| Crystal | Space group | Method | Adsorption energy of whole CO by a learned potential, which relaxed the structures [eV] |
|---|---|---|---|
| Zr₂TiRh₃(001) surface | Immm | PET-MAD | -1.63 |
| RuAl₂(001) surface | I4/mmm | PET-MAD | -1.23 |